Calculated properties

| compound | symmetry | case | functional | remark | result |
|---|---|---|---|---|---|
| regular Si atom (as a self-trapping site) near the interface of Si4O5N2 on Si(001) | - | 0.6 Å into the amorphous Si4O5N2 from interface 1, at a site bonded to 1 N + 3 O | HISS | one site in one model; shallow levels aren't counted | stable charge across the gap of Si 0.00 e |
| polar orthorhombic (Pca21) ZrO2 with Ni on 6.25% of the cation sites and compensating vacancies on 3.12% of the O sites | - | stress-free, one quasi-random Zr30Ni2O62 cell | DFT (LDA) | the gap is narrow, which makes responses unsure | mean static permittivity (at fixed strain) 27.6; static permittivity along the long axis a (at fixed strain) 21.3; static permittivity along b (at fixed strain) 26.2; static permittivity along the polar axis c (at fixed strain) 35.3 |
| reactant complex (RC) for the abstraction MoBr4(g) + SiH3(g) → MoBr3(g) + SiH3Br(g) | - | quartet | PW6B95-D3(BJ)//ωB97X-D3(BJ) | not checked against measurements | enthalpy at 298 K relative to the separated reactants -74.9 kJ/mol |
| Co_4 cluster on the clean RuO2(110) surface | - | lowest form found, unreacted with the surface | r2SCAN+rVV10 | this method missed its lab check; the slab's magnetism may be an artefact | binding energy per atom against isolated adatoms (positive if bound) 0.44 eV; binding energy per atom against free atoms (positive if bound) 4.10 eV |
| amorphous In-Ga-Zn oxide (In:Ga:Zn = 4:1:1) | - | O atom (bonded to 4 In; 3.64 Å from the defect) at interstitial H (charge -1; as H on metal; nearest metals Zn at 1.7 Å, In at 2.3 Å, In at 2.4 Å, In at 2.5 Å and In at 3.0 Å) | DFT-r2SCAN | not checked against measurements; a learned potential made the glass; usually not the lowest form at this charge; includes a lasting rearrangement of the glass; without the cell's charged background, about 0.2 eV higher per unit of positive charge; with the core hole its sign may differ | initial-state O 1s binding-energy shift (relative to its element's mean in the defect-free film) -0.06 eV; initial-state O 1s binding-energy shift (relative to the same atom without the defect) 0.40 eV |
| Mo-substitutional N in freestanding ML MoSi2N4 | - | - | r2SCAN+rVV10 + spin-orbit coupling | such values missed their lab check | transition level above valence band (-1/-2) 2.17 eV; transition level below conduction band (-1/-2) -0.27 eV; transition level relative to the vacuum level (-1/-2) -3.30 eV |
| reaction SiCl2* → SiCl* + Cl* on Ni/Si-terminated NiSi(111) precovered with 3.5 Cl per nm² | - | 1.16 nm² cell | RPBE//rev-vdW-DF2 | not checked against measurements | reaction energy (each species adsorbed separately) -0.58 eV |
| GeSi3 | P-4m2 | Na on Si's site, an ordered alloy, on the 2g site with 2 Si + 2 Ge neighbours at a mean 2.38 Å | DD-RSH-CAM | this method missed its lab check | highest stable charge 1 e; lowest stable charge -1 e |
| low-density a-InGaZnO4 (ρ = 4.75 g/cm³) | - | O atom (neighbours Zn at 1.89 Å (which has 4 O), In at 2.06 Å (5 O), In at 2.11 Å (5 O); H at 2.29 Å; 2.29 Å from the defect) at interstitial H (charge 0; as H on metal; nearest metals In at 2.3 Å, In at 2.5 Å, In at 2.6 Å, Ga at 2.7 Å and In at 2.8 Å) | LAK on r2SCAN geometries | a learned potential made the glass; the structure isn't a minimum in HSE06; this form is never the stable one in HSE06 | net s spin on the atom (in its PAW sphere) 0.006 electrons; net p spin on the atom (in its PAW sphere) 0.083 electrons |
| gas-phase dissociation tBu-dad → (CH3)3CNCHCHN + tBu | - | parent molecule: 1,4-di-tert-butyl-1,4-diazabutadiene | PBE0-D3(BJ)//ωB97X-D3(BJ) | not checked against measurements | bond dissociation energy at 0 K 2.99 eV |
| w-AlN:In with In at 16.7% of cation sites | - | (0001) film at -2% biaxial strain, one quasi-random Al40In8N48 cell, uniform polarization reversal through the layered hexagonal structure | DFT (LDA) | the same calculation in r2SCAN+rVV10 missed its lab check; real films switch at far lower fields | intrinsic coercive field from the path's steepest slope (forward) 51.5 MV/cm; intrinsic coercive field from the path's steepest slope (backward) 51.4 MV/cm |
| a bilayer of α-In2Se3 (fourfold side down) on α-In2Se3 (fourfold side up) sliding from AcBbA BcCaB to AcBbA CaAbC stacking | - | at +1% biaxial strain, sites lettered from the bottom, anions in capitals | optB86b-vdW | not checked against measurements; a layer's own planes slip at some shifts, so it may keep its form only by symmetry | lattice constant (fixed at the lone layer's with this strain) 4.088 Å; change in the electrostatic potential step (vacuum above minus below) 12.4 mV; switchable 2D polarization (half the magnitude of the change in the vertical dipole per area) 0.055 pC/m |
| F-43m InP containing 7.3×10²⁰ cm⁻³ of Si_P defects (3.7% of P sites) | - | periodic array of neutral dopants, at the undoped r2SCAN+rVV10 lattice | DFT-r2SCAN | the same calculation in HSE06 missed its lab check | change from spin-orbit coupling in the optical effective mass (undoped host with as many holes in rigid bands) 7 % |
| a-Si3N4 with 4.3 NH2/nm² and 4.3 NH/nm² | - | reaction Ru(C6H6)(chd) → Ru(C6H6)* + chd (Ru(C6H6)(chd) = (benzene)(1,3-cyclohexadiene)ruthenium), 1.16 nm² cell, gas at 10 Pa | transition-state theory on optB88-vdW//r2SCAN+rVV10 | r2SCAN+rVV10 missed its lab check on sticking probabilities; a lower path may exist; an upper limit; from a constrained structure, not a true saddle; its edge-sharing tetrahedra may be unusually reactive; one patch of a glass that a learned potential made; the slab has a lower form; with estimated vibrations | log10 of the net rate per site in s⁻¹, ignoring competing reactions (150 °C) -18.4; log10 of the net rate per site in s⁻¹, ignoring competing reactions (250 °C) -15.1; log10 of the net rate per site in s⁻¹, ignoring competing reactions (350 °C) -12.7; log10 of the net rate per site in s⁻¹, ignoring competing reactions (450 °C) -11.1 |
| amorphous Al2O3 with 7.2 OH per nm² | - | reaction O-H* + Hf(NMe2)4 → O-Hf(NMe2)3* + HNMe2 (Hf(NMe2)4 = tetrakis(dimethylamido)hafnium) at a full inhibitor layer of bis(dimethylamino)dimethylsilane (bound by SiMe2(NMe2)2 + H* → SiC4H12N* + C2H7N; 1.8 per nm²), less one molecule per cell,, 1.11 nm² cell | optB88-vdW//r2SCAN+rVV10 | not checked against measurements; one patch of a glass that a learned potential made; the slab has a lower form | transition-state energy (relative to the separated reactants) -1.74 eV |
| Si | - | B–N defect pair (B_Si–N_Si), charge 0, C3v symmetry, atom: the defect's N, with 3 Si as neighbours | DFT-r2SCAN | - | on-site force constant (stiffest axis, with all other atoms held) 18.6 eV/Å²; on-site force constant (middle axis, with all other atoms held) 18.3 eV/Å²; on-site force constant (softest axis, with all other atoms held) 5.76 eV/Å² |
| GaP | F-43m, cubic | in tension along [100], other stresses relaxed | DFT-r2SCAN | - | transverse strain (perpendicular to the load and to [010], at 15% tensile strain) -3.2 %; transverse strain (perpendicular to the load and to [010], at 17.5% tensile strain) -3.5 %; transverse strain (perpendicular to the load and to [010], at 20% tensile strain) -3.7 %; transverse strain (perpendicular to the load and to [010], at 22.5% tensile strain) -3.9 %; transverse strain (perpendicular to the load and to [010], at 25% tensile strain) -4.0 %; transverse strain (perpendicular to the load and to [010], at 27.5% tensile strain) -4.2 % |
| gaseous Ta(NtBu)H | - | name: (tert-butylimido)hydridotantalum | binary-encounter-Bethe (BEB) theory on Hartree-Fock orbitals with an ωB97M-V threshold | not checked against measurements; Hartree-Fock's electronic state may differ from DFT's; a ground state's spin is unsure; spin-contaminated; lacks the spin-orbit correction | peak total electron-impact ionization cross section 19.1 Å²; electron energy at the peak of the ionization cross section 68 eV |
| amorphous Si2N2O terminated with 1.7 NH2, 3.4 OH and 3.4 NH groups per nm² | - | etch step (*NH)2(*O)SiF + HF(g) + NH3(g) → (*NH)(*O)SiF2 + *NH2 + NH3(g) (HF breaking the Si-N back bond, with NH3 as the proton's relay), at the Si that starts bonded to F at 1.59, O at 1.64, N at 1.69 and N at 1.71 Å, whose 1.71 Å bond breaks, 1.18 nm² cell | HSE06-D3(BJ)//r2SCAN+rVV10 | r2SCAN+rVV10 missed its lab check on barriers; its edge-sharing tetrahedra may be unusually reactive; one patch of a glass that a learned potential made; one site of one small amorphous model; the surface is metastable, as it has a lower form | activation barrier (from the adsorbed state) 0.43 eV; transition-state energy (relative to the separated reactants) -0.82 eV; reverse barrier (from the adsorbed products) 0.74 eV; overall barrier (largest rise from any state to a later one, desorption included) 0.43 eV |
| m-HfO2 | - | Si–vacancy defect pair (Si_Hf–V_O), charge +1, spin 1/2, on the O site with 3 Hf at a mean 2.08 Å, about C1 symmetry | DD-PBE0 on HSE06 geometries | this charge is never the stable one | net spin on all the Hf atoms 0.64 electrons; net spin on all the O atoms 0.35 electrons; net spin on all the Si atoms 0.01 electrons |
| quartz (SiO2) | P3_221, trigonal | C-for-O substitution, net spin 0 μB at charge +2 and 1 μB at charge +1 | DD-r2SCAN | one charge is never the lowest (negative U); such values missed their lab check | emission width at 0 K (electron capture at charge +2) 0.82 eV; emission width at 0 K (hole capture at charge +1) 0.82 eV |
| single gas-phase pair of neutral Mo and Rh atoms | - | lowest electronic state found | scalar-relativistic r2SCAN | - | highest occupied orbital energy (0.3 Å apart) -4.32 eV; highest occupied orbital energy (0.35 Å apart) -4.04 eV; highest occupied orbital energy (0.4 Å apart) -3.48 eV; highest occupied orbital energy (0.45 Å apart) -3.84 eV; highest occupied orbital energy (0.5 Å apart) -4.51 eV; highest occupied orbital energy (0.6 Å apart) -3.00 eV |
| 4H-SiC with SiO2 films on its polar faces (model 4) | - | added N atom (bonded to 3 C at 1.56 to 1.57 Å; 0.9 Å into the 4H-SiC from the interface at the Si face (0001) of 4H-SiC) at a C dangling bond (backed by three C, a C on a Si site of the top layer) with N in place of the C (charge 0; 0.9 Å into the 4H-SiC from the interface at the Si face (0001) of 4H-SiC) in a stack | r2SCAN ΔSCF on HSE06 geometries | atoms' shifts narrowly missed their lab check; one small model of the interface | core-level N 1s binding energy (from the valence band maximum of 4H-SiC, calibrated to one measured line) 397.96 eV |
| gaseous V(SH)2 | - | name: bis(sulfanyl)vanadium | binary-encounter-Bethe (BEB) theory on Hartree-Fock orbitals with an ωB97M-V threshold | not checked against measurements; its ionization threshold is unsure; Hartree-Fock's electronic state may differ from DFT's | total electron-impact ionization cross section at 70 eV 11.8 Å²; total electron-impact ionization cross section at 100 eV 11.1 Å²; total electron-impact ionization cross section at 200 eV 8.51 Å²; total electron-impact ionization cross section at 500 eV 4.90 Å²; total electron-impact ionization cross section at 1000 eV 2.96 Å² |